{"compound": "VSmO3", "space_group": "P2_1/c, No. 14", "method": "r2SCAN+U shifted to the HSE06 gap", "remark": "4f levels left out", "onset of direct absorption at 1 per μm [eV]": 2.96, "computed onset above band gap [eV]": 0.17, "onset of direct absorption at 10 per μm [eV]": 3.04, "direct absorption at 589 nm [per μm]": 0.00, "efficiency of an ideal solar cell 0.5 μm thick by direct absorption [%]": 4.3}
{"compound": "NiRb2Br2Cl2", "space_group": "Cmmm, No. 65", "method": "r2SCAN+U+rVV10 shifted to the HSE06 gap", "onset of direct absorption at 1 per μm [eV]": 3.50, "computed onset above band gap [eV]": 0.62, "onset of direct absorption at 10 per μm [eV]": 3.56, "direct absorption at 589 nm [per μm]": 0.00, "efficiency of an ideal solar cell 0.5 μm thick by direct absorption [%]": 1.1}
{"compound": "CeCl2F", "space_group": "C2/c, No. 15", "method": "r2SCAN+U shifted to the HSE06 gap", "onset of direct absorption at 1 per μm [eV]": 4.82, "computed onset above band gap [eV]": 0.08, "onset of direct absorption at 10 per μm [eV]": 6.97, "direct absorption at 589 nm [per μm]": 0.00, "efficiency of an ideal solar cell 0.5 μm thick by direct absorption [%]": 0.0}
{"compound": "K3Fe2H9", "space_group": "P63/mmc", "method": "r2SCAN shifted to the HSE06 gap", "onset of direct absorption at 1 per μm [eV]": 2.96, "computed onset above band gap [eV]": 0.04, "onset of direct absorption at 10 per μm [eV]": 3.14, "direct absorption at 589 nm [per μm]": 0.00, "efficiency of an ideal solar cell 0.5 μm thick by direct absorption [%]": 3.7}
{"compound": "Na2CeBiS4", "space_group": "P2/m", "method": "r2SCAN shifted to the HSE06 gap", "onset of direct absorption at 1 per μm [eV]": 2.90, "computed onset above band gap [eV]": 0.32, "onset of direct absorption at 10 per μm [eV]": 4.92, "direct absorption at 589 nm [per μm]": 0.00, "efficiency of an ideal solar cell 0.5 μm thick by direct absorption [%]": 4.0}
{"compound": "CoMgSi2O6", "space_group": "C2/c, No. 15", "method": "r2SCAN+U shifted to the HSE06 gap", "onset of direct absorption at 1 per μm [eV]": 4.63, "computed onset above band gap [eV]": 0.01, "onset of direct absorption at 10 per μm [eV]": 7.31}
{"compound": "HfCe2Cs2S6", "space_group": "C2/m, No. 12", "method": "r2SCAN+rVV10 shifted to the HSE06 gap", "onset of direct absorption at 1 per μm [eV]": 2.94, "computed onset above band gap [eV]": 0.16, "onset of direct absorption at 10 per μm [eV]": 5.27, "direct absorption at 589 nm [per μm]": 0.00, "efficiency of an ideal solar cell 0.5 μm thick by direct absorption [%]": 4.7}
{"compound": "ZnCdRb2P2", "space_group": "P-6m2, No. 187", "method": "r2SCAN+rVV10 shifted to the HSE06 gap", "onset of direct absorption at 1 per μm [eV]": 1.62}
{"compound": "FeLi2Br4", "space_group": "Cmmm, No. 65", "method": "r2SCAN+U shifted to the HSE06 gap", "onset of direct absorption at 1 per μm [eV]": 3.92, "computed onset above band gap [eV]": 0.05, "onset of direct absorption at 10 per μm [eV]": 4.78, "efficiency of an ideal solar cell 0.5 μm thick by direct absorption [%]": 0.1}